pristine (0001) facet of β-phase Si₃N₄, C atom (bonded to H, 2 C and Ru; one of 8 alike) of intact adsorbed RuCp2, coverage 0.67 per nm²
functional: HSE06 ΔSCF on r2SCAN+rVV10 geometries
remark: not checked against measurements; the surface is metastable, as it has a lower form; partly dissociated, with a bond stretched by over 18%
core-level C 1s binding-energy shift (relative to C bonded to H, 2 C and Ru in gaseous RuCp2): 1.35 eV

amorphous SiO₂ surface at a coverage of 4.1 Si-CH₃ groups per nm², C atom (in a molecule with no bond to the surface; bonded to 3 H and N; one of 4 alike) of intact adsorbed Zr(NEtMe)4, coverage 0.69 per nm²
functional: HSE06 ΔSCF on r2SCAN+rVV10 geometries
remark: not checked against measurements; one small patch, and a learned potential made the glass
core-level C 1s binding-energy shift (relative to C bonded to 3 H and N in gaseous Zr(NEtMe)4): -0.83 eV

adsorbate-free Al(111), C atom (in C2H6N; bonded to 3 H and N; one of 2 alike) of the adsorbed product of the step SiMe3(NMe2) → SiMe3* + NMe2*, coverage 0.91 per nm²
functional: RPBE ΔSCF on r2SCAN+rVV10 geometries
remark: not checked against measurements; the product may have lower forms
core-level C 1s binding-energy shift (relative to C bonded to 3 H and N in gaseous SiMe3(NMe2), after adding the adsorbate-free surface's work function): -1.83 eV

adsorbate-free Rh(111), C atom (bonded to 3 H and Si; one of 3 alike) of intact adsorbed SiMe3(NMe2), coverage 1.01 per nm²
functional: PBEsol ΔSCF on r2SCAN+rVV10 geometries
remark: not checked against measurements
core-level C 1s binding-energy shift (relative to C bonded to 3 H and Si in gaseous SiMe3(NMe2), after adding the adsorbate-free surface's work function): -0.58 eV

amorphous Al2O3 with 7.2 OH per nm², C atom (bonded to 3 H and N; one of 3 alike) of intact adsorbed NMe3, coverage 0.90 per nm²
functional: PBEsol ΔSCF on r2SCAN+rVV10 geometries
remark: not checked against measurements; one small patch, and a learned potential made the glass; the surface is metastable, as it has a lower form
core-level C 1s binding-energy shift (relative to C bonded to 3 H and N in gaseous NMe3): -0.19 eV

pristine CoSi₂(111) terminated by a complete Si–Co–Si triple layer, C atom (bonded to 2 H, N and C; one of 4 alike) of intact adsorbed Hf(NEtMe)4, coverage 0.91 per nm²
functional: RPBE ΔSCF on r2SCAN+rVV10 geometries
remark: not checked against measurements; the hole is probably overscreened in this small cell; a charge-transfer final state, so the main line may lie higher
core-level C 1s binding-energy shift (relative to C bonded to 2 H, N and C in gaseous Hf(NEtMe)4, after adding the adsorbate-free surface's work function): 0.62 eV

bare Si(100), with buckled dimers (p(2×2)), C atom (bonded to 3 H and C; one of 2 alike) of intact adsorbed HNEt2, coverage 0.85 per nm²
functional: r2SCAN ΔSCF on r2SCAN+rVV10 geometries
remark: not checked against measurements
core-level C 1s binding-energy shift (relative to C bonded to 3 H and C in gaseous HNEt2): 0.12 eV
initial-state part of the C 1s shift (relative to C bonded to 3 H and C in gaseous HNEt2): 1.72 eV
final-state (screening) part of the C 1s shift (relative to C bonded to 3 H and C in gaseous HNEt2): -1.60 eV

Ir(111)-(2×2)-O (θ = 1/4, fcc sites), C atom (bonded to 3 H and C; one of 2 alike) of intact adsorbed iPrOH, coverage 0.98 per nm²
functional: RPBE ΔSCF on r2SCAN+rVV10 geometries
remark: not checked against measurements; the hole is probably overscreened in this small cell
core-level C 1s binding-energy shift (relative to C bonded to 3 H and C in gaseous iPrOH, after adding the adsorbate-free surface's work function): -0.27 eV

adsorbate-free Ru(0001), C atom (in C8H20N2Si; bonded to 3 H and C; one of 4 alike) of reacted SiH2(NEt2)2 (split into C8H20N2Si (on Ru) and 2 × H (on Ru)), coverage 0.63 per nm²
functional: PBEsol ΔSCF on r2SCAN+rVV10 geometries
remark: not checked against measurements; other products may be lower; a charge-transfer final state, so the main line may lie higher
core-level C 1s binding-energy shift (relative to C bonded to 3 H and C in gaseous SiH2(NEt2)2, after adding the adsorbate-free surface's work function): -0.17 eV

bare RuAl(110), C atom (bonded to 2 H and C, and to Ru of the surface) of intact adsorbed GaEt3, coverage 1.00 per nm²
functional: RPBE ΔSCF on r2SCAN+rVV10 geometries
remark: not checked against measurements; partly dissociated, with a bond stretched by over 18%; at best metastable, as a reacted form is lower
core-level C 1s binding-energy shift (relative to C bonded to 2 H, C and Ga in gaseous GaEt3, after adding the adsorbate-free surface's work function): -1.01 eV

bare Mo(110), C atom (in C6H16NSi; bonded to H, N and 2 C; one of 2 alike) of reacted SiH3(NiPr2) (split into C6H16NSi (on Mo) and H (on Mo)), coverage 0.89 per nm²
functional: RPBE ΔSCF on r2SCAN+rVV10 geometries
remark: not checked against measurements; other products may be lower; the hole is probably overscreened in this small cell; a charge-transfer final state, so the main line may lie higher
core-level C 1s binding-energy shift (relative to C bonded to H, N and 2 C in gaseous SiH3(NiPr2), after adding the adsorbate-free surface's work function): -0.76 eV

4H-SiC (P63mc), interstitial Si, 4H polytype, charge +2, atom: C with 5 Si at 1.86 to 2.05 Å, 1.9 Å from the defect
functional: r2SCAN ΔSCF
remark: such values missed their lab check
core-level C 1s binding-energy shift (relative to the same site in the perfect crystal): 1.97 eV
core-level C 1s binding-energy shift (relative to the mean over C's sites in the perfect crystal): 1.94 eV
initial-state part of the C 1s shift (relative to the same site in the perfect crystal): 2.25 eV
final-state (screening) part of the C 1s shift (relative to the same site in the perfect crystal): -0.28 eV

diamond (carbon), Nᵢ, charge -1, atom: C with 1 N at 1.27 Å and 2 C at 1.40 Å, 1.3 Å from the defect
functional: HSE06 ΔSCF on r2SCAN geometries
remark: such values missed their lab check
core-level C 1s binding-energy shift (relative to the perfect crystal): -5.63 eV

clean monoclinic ZrO₂(-111) slab, C atom (bonded to H, 2 C and Ru; one of 7 alike) of intact adsorbed Ru(EtCp)2, coverage 0.75 per nm²
functional: PBEsol ΔSCF on r2SCAN+rVV10 geometries
remark: not checked against measurements
core-level C 1s binding-energy shift (relative to C bonded to H, 2 C and Ru in gaseous Ru(EtCp)2, 1.43, 1.43 and 2.18 Å from its heavy neighbours): 0.06 eV

hydroxylated m-HfO₂(-111) slab with 2.3 singly coordinated and 2.3 bridge-bonded OH groups per nm² of surface, C atom (in C3H9Si; bonded to 3 H and Si; one of 3 alike) of reacted SiMe3(OMe) (split into C3H9Si (on O) and CH3O (on Hf)), coverage 0.76 per nm²
functional: PBEsol ΔSCF on r2SCAN+rVV10 geometries
remark: not checked against measurements; other products may be lower
core-level C 1s binding-energy shift (relative to C bonded to 3 H and Si in gaseous SiMe3(OMe)): -0.52 eV

amorphous InGaZnO₄ with 6.9 OH groups/nm², C atom (bonded to 3 H and N; one of 10 alike) of intact adsorbed Ta(NMe2)5, coverage 0.86 per nm²
functional: r2SCAN ΔSCF on r2SCAN+rVV10 geometries
remark: not checked against measurements; one small patch, and a learned potential made the glass; the surface is metastable, as it has a lower form; at best metastable, as a reacted form is lower
core-level C 1s binding-energy shift (relative to C bonded to 3 H and N in gaseous Ta(NMe2)5): -1.01 eV
initial-state part of the C 1s shift (relative to C bonded to 3 H and N in gaseous Ta(NMe2)5): 0.18 eV
final-state (screening) part of the C 1s shift (relative to C bonded to 3 H and N in gaseous Ta(NMe2)5): -1.19 eV

adsorbate-free W(110), C atom (in C2H6N; bonded to 3 H and N; one of 2 alike) of the adsorbed product of the step Ti(NMe2)4 → Ti(NMe2)3* + NMe2*, coverage 0.88 per nm²
functional: PBEsol ΔSCF on r2SCAN+rVV10 geometries
remark: not checked against measurements; the product may have lower forms
core-level C 1s binding-energy shift (relative to C bonded to 3 H and N in gaseous Ti(NMe2)4, after adding the adsorbate-free surface's work function): -0.65 eV

4H-SiC/SiO₂ heterostructure formed on the polar faces (model no. 2), C atom (bonded to 1 H at 1.09 Å and 3 Si at 1.86 to 1.87 Å; 0.8 Å into the 4H-SiC from the interface at the C face (000-1) of 4H-SiC) in a stack
functional: r2SCAN ΔSCF on HSE06 geometries
remark: atoms' shifts narrowly missed their lab check; one small model of the interface
core-level C 1s binding-energy shift (relative to the mean line inside the 4H-SiC): 0.27 eV

clean C54-TiSi₂(001), C atom (bonded to 3 H and C; 3.4 Å above the adsorbate-free surface's top heavy atom) of intact adsorbed AlEt3, coverage 0.64 per nm²
functional: r2SCAN ΔSCF on r2SCAN+rVV10 geometries
remark: not checked against measurements; the thin slab distorts; the surface is metastable, as it has a lower form
core-level C 1s binding-energy shift (relative to C bonded to 3 H and C in gaseous AlEt3, after adding the adsorbate-free surface's work function): -1.51 eV
initial-state part of the C 1s shift (relative to C bonded to 3 H and C in gaseous AlEt3, after adding the adsorbate-free surface's work function): 0.45 eV
final-state (screening) part of the C 1s shift (relative to C bonded to 3 H and C in gaseous AlEt3, after adding the adsorbate-free surface's work function): -1.96 eV

pristine TiN(100), C atom (bonded to H and 2 C; one of 5 alike) of intact adsorbed aniline, coverage 0.86 per nm²
functional: r2SCAN ΔSCF on r2SCAN+rVV10 geometries
remark: not checked against measurements
core-level C 1s binding-energy shift (relative to C bonded to H and 2 C in gaseous aniline, 1.39 and 1.40 Å from its heavy neighbours, after adding the adsorbate-free surface's work function): -1.96 eV
initial-state part of the C 1s shift (relative to C bonded to H and 2 C in gaseous aniline, 1.39 and 1.40 Å from its heavy neighbours, after adding the adsorbate-free surface's work function): 0.88 eV
final-state (screening) part of the C 1s shift (relative to C bonded to H and 2 C in gaseous aniline, 1.39 and 1.40 Å from its heavy neighbours, after adding the adsorbate-free surface's work function): -2.84 eV

pristine NiAl(110), C atom (bonded to H, 2 C and Hf; one of 5 alike) of intact adsorbed HfCp(NMe2)3, coverage 1.08 per nm²
functional: r2SCAN ΔSCF on r2SCAN+rVV10 geometries
remark: not checked against measurements; the hole is probably overscreened in this small cell; a charge-transfer final state, so the main line may lie higher
core-level C 1s binding-energy shift (relative to C bonded to H, 2 C and Hf in gaseous HfCp(NMe2)3, after adding the adsorbate-free surface's work function): 0.31 eV
final-state (screening) part of the C 1s shift (relative to C bonded to H, 2 C and Hf in gaseous HfCp(NMe2)3, after adding the adsorbate-free surface's work function): -1.33 eV

ordered Hf₀.₅Zr₀.₅O₂ (Pc), C_O-C_O complex, polar orthorhombic phase, Hf and Zr in alternate (001) planes, charge 0, on the O site with 2 Hf at 2.12 to 2.24 Å and 2 Zr at 2.15 to 2.26 Å and the O site with 2 Hf at 2.13 to 2.25 Å and 2 Zr at 2.13 to 2.26 Å, atom: C with 1 C at 1.36 Å, 2 Zr at 2.18 to 2.21 Å and 2 Hf at 2.32 to 2.58 Å, part of the defect
functional: HSE06 ΔSCF on r2SCAN geometries
remark: such values missed their lab check
core-level C 1s binding-energy shift (relative to C on O's site at charge -2): 2.61 eV